First-principles data

| Formula | Symmetry | System | Theory | Energy of formation [eV/atom] | measured |
|---|---|---|---|---|---|
| orthorhombic YPt$_{2}$ | Cmcm, #63 | nonmagnetic calculation | r²SCAN | -1.2 | - |
| orthorhombic CsCuSe | Cmcm, #63 | - | r²SCAN | -0.8 | - |
| Cs6OTeBr2 | R3 | - | r2SCAN+rVV10 | -1.5 | - |
| tetragonal Na$_{3}$Ru$_{4}$P$_{4}$ | I4/mmm, #139 | - | r²SCAN | -0.7 | - |
| rhombohedral BaHgO$_{2}$ | R-3m, #166 | - | r2SCAN+rVV10 | -1.8 | - |
| tetragonal LiCuGa$_{2}$Se$_{4}$ | I-4, #82 | - | r²SCAN | -0.8 | - |
| ordered inverse spinel cobalt orthotitanate | - | - | r2SCAN+U+rVV10 | -2.1 | Co2TiO4 (Fd-3m): formation enthalpy -1447 kJ/mol, or -2.1428 eV/atom (298 K) |
| tetragonal ZnMn$_{4}$S$_{5}$ | I-4m2, #119 | - | r2SCAN+rVV10 | -1.1 | - |